Simulation summary

DFT-r2SCAN predicts that La2Pd4AuSi3 in P-4m2 has a La-site Vzz of -3.98 ×10²¹ V/m², a La-site field-gradient asymmetry parameter of 0.55, a La NQCC (absolute value) of 19.8 MHz and a highest-frequency La NQR line of 4.11 MHz. DFT-r2SCAN predicts that Y3GeO5(OH)3 in P21/m has a Ge-site Vzz of 1.40 ×10²¹ V/m², a Ge-site field-gradient asymmetry parameter of 0.92, a Ge NQCC (absolute value) of 6.63 MHz and a highest-frequency Ge NQR line of 1.03 MHz. r2SCAN+rVV10 predicts that C14H10MnN6Ni in C2/m has a Mn-site Vzz of 1.28 ×10²¹ V/m², a Mn-site field-gradient asymmetry parameter of 0.77, a Mn NQCC (absolute value) of 10.2 MHz, a highest-frequency Mn NQR line of 2.81 MHz, a Ni-site Vzz of -3.72 ×10²¹ V/m² and a Ni-site field-gradient asymmetry parameter of 0.03. r2SCAN+rVV10 predicts that TlBaI3 in R-3 has an I-site Vzz of -6.36 ×10²¹ V/m², an I-site field-gradient asymmetry parameter of 0.32, an I NQCC (absolute value) of 106 MHz and a highest-frequency I NQR line of 31.1 MHz.